First-principles data

Crystal, Space group, System, Functional, Mean outward NN displacement Δr around the defect [Å], Maximum host-atom displacement [Å]
Li2HfTeO6, R3, "neutral Hf vacancy, 70-atom cell", r2SCAN, 0.132, 0.687